Simulation summary

Tl3Sn2TaS6 [C2/m], Mössbauer hyperfine parameters of 119Sn
functional: r2SCAN+rVV10
tin isomer shift referenced to SnO2 or CaSnO3: 3.63 mm/s
quadrupole splitting (QS) at the Sn site: 0.14 mm/s
EFG Vzz (Sn): -1.49 ×10²¹ V/m²
Sn quadrupolar asymmetry parameter ηQ: 0.95

CuInSnSe4 [I-4], 119Sn Mössbauer spectrum
functional: r2SCAN+rVV10
tin isomer shift referenced to SnO2 or CaSnO3: 1.74 mm/s
quadrupole splitting (QS) at the Sn site: -0.06 mm/s
EFG Vzz (Sn): 0.72 ×10²¹ V/m²
Sn quadrupolar asymmetry parameter ηQ: 0.00

La5Sn3S [P63/mcm], Mössbauer hyperfine parameters of 119Sn
functional: r2SCAN
tin isomer shift referenced to SnO2 or CaSnO3: 1.90 mm/s
quadrupole splitting (QS) at the Sn site: -0.88 mm/s
EFG Vzz (Sn): 10.6 ×10²¹ V/m²
Sn quadrupolar asymmetry parameter ηQ: 0.16

AgSn2Sb2 [C2/m], Mössbauer hyperfine parameters of 119Sn
functional: r2SCAN+rVV10
tin isomer shift referenced to SnO2 or CaSnO3: 2.61 mm/s
quadrupole splitting (QS) at the Sn site: -0.34 mm/s
EFG Vzz (Sn): 4.07 ×10²¹ V/m²
Sn quadrupolar asymmetry parameter ηQ: 0.04

TlSnPS4 [Pna21], Mössbauer hyperfine parameters of 119Sn
functional: r2SCAN+rVV10
tin isomer shift referenced to SnO2 or CaSnO3: 3.83 mm/s
quadrupole splitting (QS) at the Sn site: 0.60 mm/s
EFG Vzz (Sn): -7.15 ×10²¹ V/m²
Sn quadrupolar asymmetry parameter ηQ: 0.30

RbSnVCl6 [P312], Mössbauer hyperfine parameters of 119Sn
functional: r2SCAN+rVV10
tin isomer shift referenced to SnO2 or CaSnO3: 4.23 mm/s
quadrupole splitting (QS) at the Sn site: -0.29 mm/s
EFG Vzz (Sn): 3.55 ×10²¹ V/m²
Sn quadrupolar asymmetry parameter ηQ: 0.00

MgRhSn [P4/nmm], 119Sn Mössbauer spectrum
functional: r2SCAN
tin isomer shift referenced to SnO2 or CaSnO3: 1.82 mm/s
quadrupole splitting (QS) at the Sn site: 0.73 mm/s
EFG Vzz (Sn): -8.81 ×10²¹ V/m²
Sn quadrupolar asymmetry parameter ηQ: 0.00

Y4SnGeN2 [P-6m2], Mössbauer hyperfine parameters of 119Sn
functional: r2SCAN
tin isomer shift referenced to SnO2 or CaSnO3: 2.18 mm/s
quadrupole splitting (QS) at the Sn site: 2.90 mm/s
EFG Vzz (Sn): -35.0 ×10²¹ V/m²
Sn quadrupolar asymmetry parameter ηQ: 0.00

AgSn2Te4 [R-3m], 119Sn Mössbauer spectrum
functional: r2SCAN+rVV10
tin isomer shift referenced to SnO2 or CaSnO3: 2.34 mm/s
quadrupole splitting (QS) at the Sn site: 0.02 mm/s
EFG Vzz (Sn): -0.29 ×10²¹ V/m²
Sn quadrupolar asymmetry parameter ηQ: 0.00

KSn2(PO4)3 [R-3c], Mössbauer hyperfine parameters of 119Sn
functional: r2SCAN
tin isomer shift referenced to SnO2 or CaSnO3: -0.37 mm/s
quadrupole splitting (QS) at the Sn site: 0.09 mm/s
EFG Vzz (Sn): -1.05 ×10²¹ V/m²
Sn quadrupolar asymmetry parameter ηQ: 0.00

Sr2PdSn2O8 [C2/m], Mössbauer hyperfine parameters of 119Sn
functional: r2SCAN
tin isomer shift referenced to SnO2 or CaSnO3: 0.33 mm/s
quadrupole splitting (QS) at the Sn site: -0.85 mm/s
EFG Vzz (Sn): 9.83 ×10²¹ V/m²
Sn quadrupolar asymmetry parameter ηQ: 0.50

Ca3Au2Sn2 [C2/m], Mössbauer hyperfine parameters of 119Sn
functional: r2SCAN
tin isomer shift referenced to SnO2 or CaSnO3: 2.00 mm/s
quadrupole splitting (QS) at the Sn site: -1.08 mm/s
EFG Vzz (Sn): 12.9 ×10²¹ V/m²
Sn quadrupolar asymmetry parameter ηQ: 0.18